Relaxed structures from a DFT study of Ru(hfac)2(CO)2 adsorbed on Ru(0001) precovered with 5.0 O per nm²

They can include metastable forms and reference structures, such as a clean host or a free molecule. Learned potentials proposed many of the starting structures, and made any amorphous part.

A slab (C12F12H2O14Ru101), relaxed in rev-vdW-DF2 with the first 50 atoms held:
141
Lattice="13.5531 0 0 -6.7765 11.7373 0 0 0 30" pbc="T T F"
Ru 0 1.565 6
Ru 2.711 1.565 6
Ru 5.421 1.565 6
Ru 8.132 1.565 6
Ru 10.842 1.565 6
Ru -1.355 3.912 6
Ru 1.355 3.912 6
Ru 4.066 3.912 6
Ru 6.777 3.912 6
Ru 9.487 3.912 6
Ru -2.711 6.26 6
Ru 0 6.26 6
Ru 2.711 6.26 6
Ru 5.421 6.26 6
Ru 8.132 6.26 6
Ru -4.066 8.607 6
Ru -1.355 8.607 6
Ru 1.355 8.607 6
Ru 4.066 8.607 6
Ru 6.776 8.607 6
Ru -5.421 10.955 6
Ru -2.711 10.955 6
Ru 0 10.955 6
Ru 2.711 10.955 6
Ru 5.421 10.955 6
Ru 1.355 0.782 8.138
Ru 4.066 0.782 8.138
Ru 6.777 0.782 8.138
Ru 9.487 0.782 8.138
Ru 12.198 0.782 8.138
Ru 0 3.13 8.138
Ru 2.711 3.13 8.138
Ru 5.421 3.13 8.138
Ru 8.132 3.13 8.138
Ru 10.843 3.13 8.138
Ru -1.355 5.477 8.138
Ru 1.355 5.477 8.138
Ru 4.066 5.477 8.138
Ru 6.777 5.477 8.138
Ru 9.487 5.477 8.138
Ru -2.711 7.825 8.138
Ru 0 7.825 8.138
Ru 2.711 7.825 8.138
Ru 5.421 7.825 8.138
Ru 8.132 7.825 8.138
Ru -4.066 10.172 8.138
Ru -1.355 10.172 8.138
Ru 1.355 10.172 8.138
Ru 4.066 10.172 8.138
Ru 6.777 10.172 8.138
Ru 5.408 1.561 10.248
Ru -2.726 10.972 10.249
Ru 2.708 10.962 10.243
Ru 0.012 1.575 10.255
Ru 2.731 1.551 10.3
Ru 8.141 1.565 10.281
Ru 10.823 1.566 10.262
Ru -1.345 3.924 10.287
Ru 1.347 3.925 10.284
Ru 4.083 3.927 10.29
Ru 6.774 3.919 10.305
Ru 9.513 3.921 10.279
Ru -2.705 6.232 10.272
Ru -0.003 6.241 10.266
Ru 2.711 6.244 10.267
Ru 5.425 6.246 10.267
Ru 8.138 6.247 10.271
Ru -4.073 8.623 10.302
Ru -1.35 8.61 10.29
Ru 1.348 8.62 10.295
Ru 4.072 8.611 10.301
Ru 6.783 8.613 10.274
Ru -5.418 10.948 10.279
Ru 0.004 10.949 10.298
Ru 5.43 10.929 10.265
Ru 12.182 0.748 12.265
Ru 2.718 3.15 12.313
Ru 8.16 3.138 12.344
Ru 1.364 0.846 12.437
Ru 4.062 0.801 12.429
Ru 6.801 0.8 12.366
Ru 9.444 0.799 12.361
Ru -0.002 3.098 12.355
Ru 5.435 3.166 12.371
Ru 1.343 5.448 12.417
Ru 4.098 5.446 12.432
Ru 6.762 5.449 12.44
Ru -1.363 5.461 12.44
Ru 9.5 5.473 12.413
Ru 2.704 7.845 12.368
Ru -2.713 7.86 12.372
Ru 0.003 7.92 12.405
Ru 5.418 7.931 12.395
Ru 8.138 7.94 12.4
Ru -4.1 10.121 12.395
Ru -1.296 10.104 12.395
Ru 1.263 10.131 12.394
Ru 4.111 10.101 12.382
Ru 6.762 10.207 12.437
Ru 10.87 3.041 12.491
O 2.684 10.925 13.54
O 5.493 1.626 13.621
O -2.718 6.322 13.63
O 0.005 6.321 13.608
O 2.715 6.281 13.605
O 8.125 6.333 13.587
O 5.428 6.361 13.618
O -2.71 10.862 13.592
C 9.907 2.876 14.158
O 12.038 0.272 14.277
O 0.039 2.61 14.416
C 6.403 11.208 14.438
C 1.034 1.65 14.501
C 0.88 0.222 14.552
O 8.778 3.134 14.556
F 2.78 3.313 14.678
H -5.063 11.416 15.005
Ru 11.621 2.142 15.173
C 2.201 2.21 15.315
F 5.071 9.395 15.268
F 3.185 1.331 15.531
C 6.19 10.125 15.508
F 7.249 9.28 15.553
O -2.066 4.055 15.894
C 10.19 1.402 16.091
F 1.801 2.693 16.505
F -0.951 6.632 16.491
O 9.366 0.872 16.694
O -0.8 1.582 16.798
F 6.044 10.64 16.751
F -3.067 6.31 16.935
C -1.62 4.424 17.023
C -1.817 5.938 17.259
C -0.638 2.319 17.824
C -0.994 3.653 18.009
F 1.01 0.749 18.545
F -1.596 6.278 18.549
H -0.733 4.13 18.949
C 0.034 1.559 18.989
F 12.654 0.797 19.609
F 0.563 2.396 19.905

A slab (C12F12H2O14Ru101), relaxed in rev-vdW-DF2 with the first 50 atoms held:
141
Lattice="13.5531 0 0 -6.7765 11.7373 0 0 0 30" pbc="T T F"
Ru 0 1.565 6
Ru 2.711 1.565 6
Ru 5.421 1.565 6
Ru 8.132 1.565 6
Ru 10.842 1.565 6
Ru -1.355 3.912 6
Ru 1.355 3.912 6
Ru 4.066 3.912 6
Ru 6.777 3.912 6
Ru 9.487 3.912 6
Ru -2.711 6.26 6
Ru 0 6.26 6
Ru 2.711 6.26 6
Ru 5.421 6.26 6
Ru 8.132 6.26 6
Ru -4.066 8.607 6
Ru -1.355 8.607 6
Ru 1.355 8.607 6
Ru 4.066 8.607 6
Ru 6.776 8.607 6
Ru -5.421 10.955 6
Ru -2.711 10.955 6
Ru 0 10.955 6
Ru 2.711 10.955 6
Ru 5.421 10.955 6
Ru 1.355 0.782 8.138
Ru 4.066 0.782 8.138
Ru 6.777 0.782 8.138
Ru 9.487 0.782 8.138
Ru 12.198 0.782 8.138
Ru 0 3.13 8.138
Ru 2.711 3.13 8.138
Ru 5.421 3.13 8.138
Ru 8.132 3.13 8.138
Ru 10.843 3.13 8.138
Ru -1.355 5.477 8.138
Ru 1.355 5.477 8.138
Ru 4.066 5.477 8.138
Ru 6.777 5.477 8.138
Ru 9.487 5.477 8.138
Ru -2.711 7.825 8.138
Ru 0 7.825 8.138
Ru 2.711 7.825 8.138
Ru 5.421 7.825 8.138
Ru 8.132 7.825 8.138
Ru -4.066 10.172 8.138
Ru -1.355 10.172 8.138
Ru 1.355 10.172 8.138
Ru 4.066 10.172 8.138
Ru 6.777 10.172 8.138
Ru 8.116 6.262 10.24
Ru 5.434 1.543 10.298
Ru 8.134 1.547 10.261
Ru 0.012 1.561 10.272
Ru 2.706 1.551 10.259
Ru 10.849 1.558 10.258
Ru -1.354 3.894 10.277
Ru 1.373 3.918 10.286
Ru 4.069 3.912 10.268
Ru 6.785 3.937 10.269
Ru 9.495 3.914 10.287
Ru -2.71 6.271 10.304
Ru 0.017 6.261 10.267
Ru 2.729 6.271 10.265
Ru 5.43 6.256 10.283
Ru -4.071 8.596 10.259
Ru -1.347 8.606 10.257
Ru 1.348 8.592 10.275
Ru 4.074 8.605 10.266
Ru 6.779 8.586 10.311
Ru -2.695 10.95 10.306
Ru -5.424 10.964 10.294
Ru 0.006 10.955 10.253
Ru 2.712 10.968 10.286
Ru 5.431 10.963 10.283
Ru 5.459 3.131 12.307
Ru 8.114 3.146 12.347
Ru -1.385 5.432 12.344
Ru 2.716 7.886 12.328
Ru 4.061 10.185 12.315
Ru 6.761 10.173 12.335
Ru 4.114 0.746 12.383
Ru 6.734 0.778 12.437
Ru 9.525 0.778 12.428
Ru 12.214 0.759 12.434
Ru 2.747 3.143 12.352
Ru 0.018 3.176 12.378
Ru 10.836 3.23 12.402
Ru 4.09 5.373 12.428
Ru 6.785 5.448 12.375
Ru 9.55 5.415 12.387
Ru 1.398 5.46 12.405
Ru -2.702 7.836 12.428
Ru 8.118 7.85 12.426
Ru -4.083 10.2 12.373
Ru 1.41 10.15 12.377
Ru 1.383 0.711 12.457
Ru 0.037 7.798 12.453
Ru 5.397 7.861 12.514
Ru -1.343 10.205 12.46
O 0.032 1.625 13.613
O 2.819 1.597 13.611
O 8.108 1.649 13.61
O 10.867 1.652 13.617
O 8.185 6.184 13.589
O -1.335 8.597 13.66
O -4.105 8.705 13.651
O 0.104 10.923 13.658
C 0.236 6.246 13.921
O 3.563 5.231 14.438
O -0.862 5.802 14.372
O 3.052 7.99 14.393
C 4.875 5.588 14.508
C 4.424 8.105 14.505
C 5.312 6.983 14.598
F 5.441 3.267 14.816
F 4.13 10.444 14.868
H 6.278 7.147 15.085
Ru 1.935 6.299 15.151
C 4.79 9.332 15.333
F 6.113 9.606 15.319
C 5.606 4.53 15.357
F 6.919 4.747 15.493
C 1.195 4.776 15.892
O 0.616 7.604 16.022
O 0.788 3.813 16.378
F 5.067 4.468 16.586
F 4.419 9.205 16.625
F -0.251 10.201 16.734
O 3.187 6.547 16.784
C 0.734 8.099 17.186
F -1.601 8.551 17.214
C -0.404 9.096 17.493
C 2.875 7.131 17.868
C 1.729 7.877 18.142
F 5.178 7.028 18.479
F -0.407 9.476 18.791
C 3.93 6.937 18.976
H 1.634 8.352 19.114
F 3.784 5.705 19.518
F 3.804 7.845 19.966

A slab (C12F12H2O14Ru101), relaxed in rev-vdW-DF2 with the first 50 atoms held:
141
Lattice="13.5531 0 0 -6.7765 11.7373 0 0 0 30" pbc="T T F"
Ru 0 1.565 6
Ru 2.711 1.565 6
Ru 5.421 1.565 6
Ru 8.132 1.565 6
Ru 10.842 1.565 6
Ru -1.355 3.912 6
Ru 1.355 3.912 6
Ru 4.066 3.912 6
Ru 6.777 3.912 6
Ru 9.487 3.912 6
Ru -2.711 6.26 6
Ru 0 6.26 6
Ru 2.711 6.26 6
Ru 5.421 6.26 6
Ru 8.132 6.26 6
Ru -4.066 8.607 6
Ru -1.355 8.607 6
Ru 1.355 8.607 6
Ru 4.066 8.607 6
Ru 6.776 8.607 6
Ru -5.421 10.955 6
Ru -2.711 10.955 6
Ru 0 10.955 6
Ru 2.711 10.955 6
Ru 5.421 10.955 6
Ru 1.355 0.782 8.138
Ru 4.066 0.782 8.138
Ru 6.777 0.782 8.138
Ru 9.487 0.782 8.138
Ru 12.198 0.782 8.138
Ru 0 3.13 8.138
Ru 2.711 3.13 8.138
Ru 5.421 3.13 8.138
Ru 8.132 3.13 8.138
Ru 10.843 3.13 8.138
Ru -1.355 5.477 8.138
Ru 1.355 5.477 8.138
Ru 4.066 5.477 8.138
Ru 6.777 5.477 8.138
Ru 9.487 5.477 8.138
Ru -2.711 7.825 8.138
Ru 0 7.825 8.138
Ru 2.711 7.825 8.138
Ru 5.421 7.825 8.138
Ru 8.132 7.825 8.138
Ru -4.066 10.172 8.138
Ru -1.355 10.172 8.138
Ru 1.355 10.172 8.138
Ru 4.066 10.172 8.138
Ru 6.777 10.172 8.138
Ru 5.409 1.562 10.243
Ru 5.425 6.253 10.248
Ru 0.013 1.567 10.257
Ru 2.73 1.558 10.296
Ru 8.139 1.565 10.271
Ru 10.832 1.573 10.266
Ru -1.344 3.921 10.28
Ru 1.347 3.916 10.279
Ru 4.08 3.927 10.284
Ru 6.775 3.925 10.307
Ru 9.513 3.912 10.263
Ru -2.704 6.233 10.297
Ru 2.71 6.244 10.297
Ru -0.007 6.268 10.257
Ru 8.129 6.256 10.27
Ru -4.078 8.616 10.265
Ru -1.336 8.601 10.307
Ru 1.341 8.613 10.263
Ru 4.075 8.607 10.298
Ru 6.786 8.608 10.301
Ru -5.407 10.944 10.293
Ru 0.015 10.949 10.307
Ru 5.432 10.936 10.26
Ru -2.728 10.971 10.261
Ru 2.7 10.958 10.252
Ru 9.455 0.79 12.346
Ru 12.182 0.751 12.27
Ru 0 3.075 12.348
Ru 8.152 3.126 12.335
Ru 2.725 3.183 12.318
Ru 1.377 0.825 12.437
Ru 4.062 0.788 12.423
Ru 6.817 0.791 12.361
Ru 5.446 3.16 12.361
Ru 1.414 5.417 12.387
Ru 6.749 5.43 12.433
Ru 9.551 5.443 12.381
Ru -1.437 5.451 12.4
Ru 3.999 5.465 12.388
Ru -2.675 7.802 12.375
Ru 2.718 7.809 12.373
Ru 5.392 7.908 12.39
Ru 8.143 7.858 12.435
Ru 4.137 10.122 12.381
Ru -4.064 10.168 12.437
Ru -1.309 10.153 12.382
Ru 6.724 10.222 12.427
Ru 10.879 3.082 12.491
Ru -0.053 7.846 12.457
Ru 1.289 10.18 12.453
O 5.493 1.631 13.604
O -0.006 6.138 13.577
O 8.177 6.187 13.598
O 5.32 6.324 13.594
O 1.403 8.557 13.646
O -2.648 10.933 13.638
O 2.77 10.972 13.568
O -3.996 8.577 13.651
C 9.905 2.923 14.147
O 12.038 0.317 14.285
O 0.074 2.622 14.413
C 6.388 11.233 14.448
C 1.053 1.648 14.509
O 8.773 3.161 14.548
C 0.876 0.225 14.565
F 2.805 3.3 14.717
H -5.075 11.405 15.017
Ru 11.642 2.199 15.157
C 2.227 2.187 15.328
F 5.024 9.449 15.283
F 3.207 1.298 15.522
C 6.158 10.156 15.517
F 7.199 9.291 15.556
O -1.982 4.146 15.791
C 10.207 1.496 16.1
F -2.39 6.659 16.221
F 1.832 2.642 16.533
O 9.384 0.988 16.723
O -0.809 1.653 16.807
F -0.275 6.585 16.764
F 6.029 10.679 16.759
C -1.478 4.55 16.883
C -1.501 6.087 17.044
C -0.621 2.433 17.799
C -0.894 3.794 17.907
F -1.81 6.433 18.315
F 0.93 0.82 18.631
H -0.6 4.307 18.819
C -0.014 1.697 19.012
F 12.556 1.011 19.643
F 0.535 2.55 19.903

A slab (C12F12H2O14Ru101), relaxed in rev-vdW-DF2 with the first 50 atoms held:
141
Lattice="13.5531 0 0 -6.7765 11.7373 0 0 0 30" pbc="T T F"
Ru 0 1.565 6
Ru 2.711 1.565 6
Ru 5.421 1.565 6
Ru 8.132 1.565 6
Ru 10.842 1.565 6
Ru -1.355 3.912 6
Ru 1.355 3.912 6
Ru 4.066 3.912 6
Ru 6.777 3.912 6
Ru 9.487 3.912 6
Ru -2.711 6.26 6
Ru 0 6.26 6
Ru 2.711 6.26 6
Ru 5.421 6.26 6
Ru 8.132 6.26 6
Ru -4.066 8.607 6
Ru -1.355 8.607 6
Ru 1.355 8.607 6
Ru 4.066 8.607 6
Ru 6.776 8.607 6
Ru -5.421 10.955 6
Ru -2.711 10.955 6
Ru 0 10.955 6
Ru 2.711 10.955 6
Ru 5.421 10.955 6
Ru 1.355 0.782 8.138
Ru 4.066 0.782 8.138
Ru 6.777 0.782 8.138
Ru 9.487 0.782 8.138
Ru 12.198 0.782 8.138
Ru 0 3.13 8.138
Ru 2.711 3.13 8.138
Ru 5.421 3.13 8.138
Ru 8.132 3.13 8.138
Ru 10.843 3.13 8.138
Ru -1.355 5.477 8.138
Ru 1.355 5.477 8.138
Ru 4.066 5.477 8.138
Ru 6.777 5.477 8.138
Ru 9.487 5.477 8.138
Ru -2.711 7.825 8.138
Ru 0 7.825 8.138
Ru 2.711 7.825 8.138
Ru 5.421 7.825 8.138
Ru 8.132 7.825 8.138
Ru -4.066 10.172 8.138
Ru -1.355 10.172 8.138
Ru 1.355 10.172 8.138
Ru 4.066 10.172 8.138
Ru 6.777 10.172 8.138
Ru 9.486 3.911 10.248
Ru 5.436 1.544 10.303
Ru 0.015 1.567 10.252
Ru 2.704 1.55 10.259
Ru 8.128 1.565 10.253
Ru 10.853 1.569 10.294
Ru -1.347 3.9 10.265
Ru 1.364 3.912 10.289
Ru 4.068 3.912 10.275
Ru 6.8 3.925 10.294
Ru -2.717 6.276 10.32
Ru 0.024 6.266 10.26
Ru 2.728 6.265 10.266
Ru 5.423 6.254 10.281
Ru 8.122 6.266 10.252
Ru -4.071 8.6 10.253
Ru -1.35 8.607 10.258
Ru 1.343 8.591 10.277
Ru 4.074 8.608 10.268
Ru 6.771 8.585 10.305
Ru -5.427 10.971 10.296
Ru -2.698 10.951 10.305
Ru 0.006 10.957 10.261
Ru 2.71 10.956 10.275
Ru 5.421 10.959 10.271
Ru 5.473 3.131 12.32
Ru -1.347 5.457 12.322
Ru 2.715 7.88 12.328
Ru 4.064 10.228 12.316
Ru 6.761 10.165 12.325
Ru 9.58 0.746 12.391
Ru 4.101 0.752 12.386
Ru 6.751 0.779 12.448
Ru 12.132 0.757 12.381
Ru 2.738 3.144 12.358
Ru 8.132 3.117 12.432
Ru -0.036 3.158 12.374
Ru 10.872 3.155 12.356
Ru 4.088 5.364 12.432
Ru 1.397 5.452 12.401
Ru 6.76 5.47 12.38
Ru 9.519 5.477 12.417
Ru -2.724 7.827 12.435
Ru 8.108 7.861 12.421
Ru 1.401 10.127 12.377
Ru -4.09 10.204 12.375
Ru 1.391 0.708 12.461
Ru 0.032 7.797 12.453
Ru 5.391 7.852 12.52
Ru -1.351 10.205 12.451
O 8.201 1.518 13.611
O -0.074 1.573 13.577
O 2.81 1.617 13.625
O 9.575 3.89 13.643
O 8.101 6.258 13.614
O 0.09 10.917 13.645
O -1.35 8.597 13.651
O -4.115 8.717 13.659
C 0.219 6.237 13.912
O 3.544 5.228 14.443
O -0.881 5.786 14.359
O 3.032 7.987 14.396
C 4.855 5.586 14.518
C 4.402 8.103 14.512
C 5.289 6.982 14.604
F 5.422 3.266 14.826
F 4.103 10.438 14.925
Ru 1.911 6.293 15.15
H 6.258 7.146 15.086
F 6.098 9.601 15.32
C 5.587 4.531 15.368
C 4.775 9.323 15.352
F 6.898 4.748 15.506
C 1.172 4.767 15.885
O 0.58 7.599 16.003
O 0.767 3.801 16.364
F 5.044 4.468 16.596
F 4.431 9.164 16.649
F -0.375 10.153 16.636
O 3.146 6.549 16.796
C 0.686 8.104 17.163
F -1.657 8.492 17.248
C -0.468 9.087 17.456
C 2.82 7.14 17.872
C 1.673 7.892 18.128
F 5.112 7.01 18.523
F -0.44 9.535 18.731
C 3.855 6.945 18.999
H 1.568 8.373 19.095
F 3.68 5.721 19.552
F 3.725 7.866 19.976

A slab (C12F12H2O14Ru101), relaxed in rev-vdW-DF2 with the first 50 atoms held:
141
Lattice="13.5531 0 0 -6.7765 11.7373 0 0 0 30" pbc="T T F"
Ru 0 1.565 6
Ru 2.711 1.565 6
Ru 5.421 1.565 6
Ru 8.132 1.565 6
Ru 10.842 1.565 6
Ru -1.355 3.912 6
Ru 1.355 3.912 6
Ru 4.066 3.912 6
Ru 6.777 3.912 6
Ru 9.487 3.912 6
Ru -2.711 6.26 6
Ru 0 6.26 6
Ru 2.711 6.26 6
Ru 5.421 6.26 6
Ru 8.132 6.26 6
Ru -4.066 8.607 6
Ru -1.355 8.607 6
Ru 1.355 8.607 6
Ru 4.066 8.607 6
Ru 6.776 8.607 6
Ru -5.421 10.955 6
Ru -2.711 10.955 6
Ru 0 10.955 6
Ru 2.711 10.955 6
Ru 5.421 10.955 6
Ru 1.355 0.782 8.138
Ru 4.066 0.782 8.138
Ru 6.777 0.782 8.138
Ru 9.487 0.782 8.138
Ru 12.198 0.782 8.138
Ru 0 3.13 8.138
Ru 2.711 3.13 8.138
Ru 5.421 3.13 8.138
Ru 8.132 3.13 8.138
Ru 10.843 3.13 8.138
Ru -1.355 5.477 8.138
Ru 1.355 5.477 8.138
Ru 4.066 5.477 8.138
Ru 6.777 5.477 8.138
Ru 9.487 5.477 8.138
Ru -2.711 7.825 8.138
Ru 0 7.825 8.138
Ru 2.711 7.825 8.138
Ru 5.421 7.825 8.138
Ru 8.132 7.825 8.138
Ru -4.066 10.172 8.138
Ru -1.355 10.172 8.138
Ru 1.355 10.172 8.138
Ru 4.066 10.172 8.138
Ru 6.777 10.172 8.138
Ru 0.005 1.562 10.24
Ru 8.145 6.248 10.245
Ru -2.713 10.96 10.234
Ru 2.719 1.541 10.309
Ru 5.421 1.549 10.267
Ru 10.85 1.543 10.296
Ru 8.13 1.556 10.257
Ru -1.333 3.92 10.292
Ru 1.343 3.922 10.296
Ru 4.076 3.923 10.285
Ru 6.774 3.919 10.301
Ru 9.485 3.936 10.302
Ru -2.715 6.25 10.259
Ru 0.003 6.243 10.291
Ru 2.709 6.276 10.256
Ru 5.426 6.254 10.306
Ru -4.064 8.609 10.308
Ru -1.362 8.619 10.285
Ru 1.379 8.598 10.284
Ru 4.055 8.602 10.258
Ru 6.781 8.593 10.282
Ru -5.404 10.959 10.286
Ru -0.011 10.974 10.307
Ru 2.725 10.961 10.286
Ru 5.412 10.964 10.295
Ru 2.724 3.107 12.318
Ru 10.842 3.146 12.319
Ru 0.022 7.888 12.321
Ru 1.301 10.147 12.327
Ru 6.842 10.14 12.325
Ru 9.578 0.745 12.402
Ru 12.132 0.738 12.406
Ru 1.388 0.762 12.376
Ru 4.023 0.791 12.437
Ru 6.798 0.774 12.441
Ru 0.006 3.214 12.397
Ru 5.401 3.22 12.405
Ru 8.172 3.168 12.375
Ru -1.267 5.429 12.408
Ru 1.291 5.433 12.404
Ru 4.138 5.413 12.406
Ru 6.707 5.442 12.403
Ru 9.478 5.424 12.446
Ru -2.679 7.845 12.379
Ru 5.452 7.839 12.377
Ru 2.669 7.851 12.448
Ru 8.099 7.909 12.401
Ru -4.127 10.121 12.405
Ru -1.283 10.099 12.407
Ru 4.075 10.258 12.407
O -0.012 1.574 13.558
O 8.253 1.6 13.597
O 5.399 1.658 13.618
O 2.711 6.153 13.58
O -2.623 6.277 13.585
O 8.042 6.31 13.589
O 4.127 8.676 13.599
O -2.702 10.839 13.593
F 2.574 2.5 15.325
F 0.787 3.716 15.664
O 3.197 11.488 15.661
F 7.553 8.587 15.819
H 2.328 0.171 15.918
F -4.072 9.606 15.978
C 1.543 2.734 16.181
C 1.33 0.216 16.35
C 0.715 1.466 16.479
C 3.961 11.728 16.489
C -5.266 9.431 16.582
C -6.032 10.757 16.779
O -0.445 1.738 16.914
F 2.076 3.182 17.341
O 6.405 10.56 17.356
F -5.05 8.837 17.772
Ru 11.92 0.347 17.896
F 10.18 4.656 18.218
O 10.836 2.002 18.432
C 4.119 10.94 18.972
C 11.241 2.832 19.305
O -0.236 0.694 19.394
C 10.292 4.045 19.414
O 3.497 10.243 19.642
F 9.063 3.635 19.796
C -0.256 1.736 20.122
C -1.186 2.777 20.133
F -2.83 4.957 20.311
F 2.099 1.77 20.389
H -1.025 3.598 20.824
C 0.945 1.794 21.089
F 0.929 0.724 21.912
F 0.944 2.907 21.853

A slab (C12F12H2O14Ru101), relaxed in rev-vdW-DF2 with the first 50 atoms held:
141
Lattice="13.5531 0 0 -6.7765 11.7373 0 0 0 30" pbc="T T F"
Ru 0 1.565 6
Ru 2.711 1.565 6
Ru 5.421 1.565 6
Ru 8.132 1.565 6
Ru 10.842 1.565 6
Ru -1.355 3.912 6
Ru 1.355 3.912 6
Ru 4.066 3.912 6
Ru 6.777 3.912 6
Ru 9.487 3.912 6
Ru -2.711 6.26 6
Ru 0 6.26 6
Ru 2.711 6.26 6
Ru 5.421 6.26 6
Ru 8.132 6.26 6
Ru -4.066 8.607 6
Ru -1.355 8.607 6
Ru 1.355 8.607 6
Ru 4.066 8.607 6
Ru 6.776 8.607 6
Ru -5.421 10.955 6
Ru -2.711 10.955 6
Ru 0 10.955 6
Ru 2.711 10.955 6
Ru 5.421 10.955 6
Ru 1.355 0.782 8.138
Ru 4.066 0.782 8.138
Ru 6.777 0.782 8.138
Ru 9.487 0.782 8.138
Ru 12.198 0.782 8.138
Ru 0 3.13 8.138
Ru 2.711 3.13 8.138
Ru 5.421 3.13 8.138
Ru 8.132 3.13 8.138
Ru 10.843 3.13 8.138
Ru -1.355 5.477 8.138
Ru 1.355 5.477 8.138
Ru 4.066 5.477 8.138
Ru 6.777 5.477 8.138
Ru 9.487 5.477 8.138
Ru -2.711 7.825 8.138
Ru 0 7.825 8.138
Ru 2.711 7.825 8.138
Ru 5.421 7.825 8.138
Ru 8.132 7.825 8.138
Ru -4.066 10.172 8.138
Ru -1.355 10.172 8.138
Ru 1.355 10.172 8.138
Ru 4.066 10.172 8.138
Ru 6.777 10.172 8.138
Ru 5.425 1.557 10.245
Ru 9.484 3.923 10.247
Ru 2.696 1.548 10.329
Ru 0.004 1.576 10.275
Ru 8.126 1.565 10.291
Ru 10.841 1.56 10.271
Ru -1.335 3.908 10.305
Ru 1.341 3.908 10.292
Ru 4.066 3.916 10.273
Ru 6.786 3.912 10.264
Ru 8.131 6.247 10.267
Ru -2.72 6.264 10.259
Ru 0.021 6.261 10.252
Ru 2.711 6.253 10.282
Ru 5.422 6.259 10.266
Ru -4.061 8.626 10.29
Ru -1.344 8.602 10.284
Ru 1.355 8.618 10.272
Ru 4.081 8.607 10.265
Ru 6.763 8.598 10.287
Ru -2.714 10.947 10.264
Ru 5.413 10.942 10.306
Ru -5.412 10.955 10.261
Ru -0.004 10.953 10.268
Ru 2.721 10.952 10.269
Ru 2.754 3.146 12.338
Ru 5.427 3.113 12.333
Ru 10.806 3.15 12.314
Ru -1.392 5.528 12.303
Ru -2.741 7.822 12.318
Ru 8.152 7.83 12.318
Ru 1.356 0.766 12.425
Ru 4.027 0.816 12.443
Ru 9.5 0.826 12.365
Ru 12.132 0.756 12.361
Ru 8.212 3.133 12.387
Ru 4.034 5.409 12.37
Ru 6.798 5.457 12.353
Ru 9.419 5.524 12.368
Ru -0.01 7.775 12.389
Ru 2.67 7.824 12.36
Ru 5.429 7.872 12.445
Ru -4.071 10.13 12.429
Ru -1.358 10.124 12.445
Ru 6.737 10.117 12.386
Ru 1.298 10.163 12.415
Ru 4.133 10.168 12.449
Ru 6.779 0.839 12.462
Ru -0.019 3.209 12.488
Ru 1.423 5.478 12.46
O -0.103 1.524 13.569
O 5.411 6.182 13.57
O -5.5 10.862 13.643
O -2.741 10.925 13.649
O 2.732 11.018 13.587
O 5.377 1.686 13.673
O 3.969 8.557 13.665
O -0.004 10.956 13.662
O 10.484 3.368 14.326
O -1.444 6.132 14.337
C 9.081 3.555 14.377
C -0.324 6.984 14.413
O 0.101 3.917 14.543
C 1.127 4.845 14.536
C 8.716 5.009 14.488
H 7.619 5.172 14.505
C 0.961 6.274 14.527
F 2.745 3.087 14.784
H 1.789 6.855 14.945
F 7.758 7.596 15.04
F -1.643 8.812 15.216
C 2.3 4.285 15.332
F 8.764 1.389 15.368
F 3.359 5.112 15.388
C 8.476 2.7 15.499
F 7.132 2.845 15.546
C 9.304 5.798 15.534
C -0.529 8.086 15.458
F 0.536 8.914 15.506
Ru -1.623 4.429 15.618
C 8.551 7.06 16.02
O 10.309 5.542 16.247
F -4.165 8.013 16.434
C 11.803 2.826 16.574
F 1.945 3.981 16.594
F 8.945 3.079 16.728
F -0.682 7.585 16.717
F 7.736 6.718 17.039
O 11.783 1.827 17.142
C -0.658 5.025 17.086
O -0.167 5.259 18.102
